We ran HSE06 on r2SCAN geometries on a Ga atom (bonded to 4 O and 1 H; to 5 O without the defect; 1.82 Å from the defect) at an O vacancy holding two H (charge +2; as one H on metal and a hydroxyl; the missing O was bonded to 3 Ga; nearest metals Ga at 1.8 Å, Ga at 1.9 Å, Ga at 2.4 Å, Ga at 3.1 Å and Ga at 3.5 Å) in a-Ga₂O₃ (remark: such values missed their lab check; a learned potential made the glass) and found that its quadrupole coupling C_Q of ⁷¹Ga is 33.8 MHz.

When the band of the bend of CH bonded to two C and Hf (the 5th highest in wavenumber of 6 such; 2 modes per cell) at the reacting site after the step O-H* + O-Hf(C5H5)(NMe2)2* → (O)2Hf(C5H5)(NMe2)* + HNMe2 (earlier: HfCp(NMe2)3 binds at O-H and loses NMe2 as HNMe2) on amorphous SiO2 with 4.1 OH per nm² (1.5 nm² cell) is calculated with rev-vdW-DF2 (remark: such values missed their lab check in r2SCAN+rVV10; one small patch, and a learned potential made the glass; the product may have lower forms), the harmonic wavenumber (intensity-weighted mean) is 891 cm-1.

We ran r2SCAN+rVV10 on Ba-substituted perovskite SrTiO₃ (1 Ba on Sr sites per 4 formula units) ((111) film at 0% biaxial strain, space group Pm, pseudocubic axes a ≤ b ≤ c) (remark: not checked against measurements; for one orientation of the dopants) and found that its lattice constant a is 3.919 Å, its lattice constant b is 3.927 Å, its lattice constant c is 3.927 Å, its volume per formula unit is 60.42 Å³, its mean bond angle at the anions that join octahedra is 175.3 degrees and its largest deviation of a cell angle from 90° is 0.1 degrees.

We ran harmonic transition-state theory on rev-vdW-DF2 on surface decomposition of SiCl₃F* to SiCl₂F* + Cl* on the Si termination of Mo₅Si₃(110) (remark: this method missed its lab check on barriers) and found that its log10 of the forward rate constant in s⁻¹ (200 °C) is 6.1, its log10 of the forward rate constant in s⁻¹ (300 °C) is 7.1, its log10 of the forward rate constant in s⁻¹ (400 °C) is 7.9, its log10 of the backward rate constant in s⁻¹ (300 °C, per site at unit coverages) is -5.4 and its log10 of the reaction probability per collision from the gas (300 °C) is -6.0.

We ran r²SCAN on Cu on La's site in hexagonal La2O3 (P-3m1) (in its lowest form at each charge) (remark: not checked against measurements) and found that its lowest principal value of the elastic dipole (positive if it expands the crystal) (charge -2, Fermi level at the valence band top) is 2.3 eV, its middle principal value of the elastic dipole (positive if it expands the crystal) (charge -2, Fermi level at the valence band top) is 6.0 eV and its highest principal value of the elastic dipole (positive if it expands the crystal) (charge -2, Fermi level at the valence band top) is 6.7 eV.

We ran RPBE + harmonic transition-state theory on rescaled r2SCAN geometries and vibrations on O migration by the interstitial mechanism in Ni2Al3 (P-3m1) (in the fastest direction, within the (001) plane) (remark: not checked against measurements; a lower path may have been missed; reaching this path from the most stable site may cost more) and found that its log10 of the diffusivity in m²/s (100 °C) is -17.8, its log10 of the diffusivity in m²/s (400 °C) is -13.2, its log10 of the diffusivity in m²/s (800 °C) is -11.1, its activation energy of diffusion (Arrhenius slope at 400 °C) is 0.76 eV and its log10 of the diffusion prefactor D0 in m²/s (400 °C) is -7.5.

We ran optB88-vdW//rev-vdW-DF2 on the conversion of adsorbed Al(CH₃)₂Cl and adsorbed IrCl(CO)₃ into adsorbed Al(CH₃)₂Cl₂ and adsorbed Ir(CO)₃ on Al/Ir-terminated IrAl(110) (remark: this method puts whole depositions too far uphill) and found that its reaction energy (each species adsorbed separately) is -0.01 eV.

We ran RPBE//r2SCAN+rVV10 on the etch step HF(g) → F (on 1 Al) + H (on 1 O) (HF splitting its H-F bond, starting over Al and O) on amorphous Al₂O₃ with an OH coverage of 7.2 nm⁻² (cell area 1.11 nm²) (remark: not checked against measurements; one patch of a glass that a learned potential made; the surface is metastable, as it has a lower form) and found that its adsorption energy before reaction (negative if bound) is -0.62 eV, its reaction energy (from the separated reactants to the product) is -0.60 eV and its energy of the same dissociation (from the separated reactants to its lowest product found, which may be bonded otherwise than in the equation) is -0.96 eV.

When gaseous V(NMe2)4 (name: tetrakis(dimethylamido)vanadium) is calculated with r2SCAN-D4//ωB97X-D3(BJ) (remark: not checked against measurements), the vertical ionization energy is 6.25 eV, the adiabatic ionization energy is 5.51 eV, the adiabatic electron affinity is 0.25 eV and the anion vertical detachment energy is 0.63 eV.

We ran rev-vdW-DF2//r2SCAN+rVV10 on the reaction 1/2 H2(g) → H(surface) on AlN(101̄0) surface carrying 19.4 adsorbed hydrogen atoms per nm², with no adsorbates beforehand (cell area 0.93 nm²) (remark: not checked against measurements; a rebuilt layer, which a real surface needn't reach) and found that its mean reaction energy (from zero up to this coverage) is -0.35 eV and its mean reaction energy (from 13.0 per nm² up to this coverage) is 0.50 eV.

We ran HSE06 on P on Si's site next to interstitial C in 4H-SiC (P63mc) (4H polytype, charge +1, spin 1, on the hexagonal site of Si, about Cs symmetry) (remark: such values missed their lab check; not corrected for spin contamination; values under 150 MHz may be the supercell's) and found that its zero-field splitting D (spin-spin part only) is 1819 MHz and its size of the zero-field splitting E (spin-spin part only) is 114 MHz.

We ran r²SCAN on a Zn atom (bonded to 4 O at 1.92 to 2.12 Å) in amorphous oxide of In and Zn in the atomic ratio 1:1 (pristine structure from quench run 4) (remark: such values missed their lab check; a learned potential made the glass) and found that its quadrupole coupling C_Q of ⁶⁷Zn is 23.1 MHz and its field-gradient asymmetry η is 0.73.

We ran HSE06 on O-site C in HfO₂ (Pca2₁, orthorhombic) (charge +3, spin 1/2, on the O site with 4 Hf at a mean 2.18 Å, about C1 symmetry, nucleus: O with 1 C at 1.39 Å and 3 Hf at 2.18 to 2.32 Å, 1.39 Å from the atom with the most spin) (remark: the electron may be partly the host's own) and found that its isotropic ¹⁷O hyperfine coupling a is -11.8 MHz, its axial ¹⁷O hyperfine coupling b (A∥ = a + 2b) is -14.6 MHz, its quadrupole coupling eQVzz/h of ¹⁷O is -6.73 MHz, its field-gradient asymmetry η is 0.31, its net spin on the atom (in its Voronoi cell) is 0.086 electrons and its net s spin on the atom (in its PAW sphere) is 0.002 electrons.

We ran r2SCAN+rVV10 on a free-standing (210) film of 12 cation layers cut from antipolar orthorhombic (Pbca) Hf0.5Zr0.5O2 (indexed on a 10.0 × 5.2 × 5.1 Å cell, Hf and Zr in alternate planes, bare) (remark: not checked against measurements) and found that its effective coordination number in cation layer 1 (counted from the face with the higher vacuum level) is 5.3, its effective coordination number in cation layer 2 (counted from the face with the higher vacuum level) is 6.7, its effective coordination number in cation layer 3 (counted from the face with the higher vacuum level) is 6.9, its effective coordination number in cation layer 4 (counted from the face with the higher vacuum level) is 6.8, its effective coordination number in cation layer 5 (counted from the face with the higher vacuum level) is 6.9 and its effective coordination number in cation layer 6 (counted from the face with the higher vacuum level) is 6.9.

We ran ωB97M-V/C-PCM//B3LYP-D4 with no outer waters and a literature proton hydration energy on the aqueous half-reaction [Ru(C2H3O2)(H2O)5]²⁺ + e⁻ ⇌ [Ru(C2H3O2)(H2O)5]⁺ (ligand, in any protonation state: acetate) (remark: the same calculation in ωB97M-V/SMD missed its lab check) and found that its standard reduction potential vs SHE is 1.03 V.

When an O vacancy near the interface of amorphous Al₂O₃ on cubic bixbyite In₂O₃(001) (located in bixbyite-type In₂O₃ at a distance of 0.0 Å from interface 1) is calculated with HISS (remark: one site in one model; a metastable level in HSE06; the same calculation in HSE06 missed its lab check), the transition level above valence band of bixbyite In2O3 (+2/+1) is 3.29 eV and the transition level above valence band of bixbyite In2O3 (+1/0) is 2.54 eV.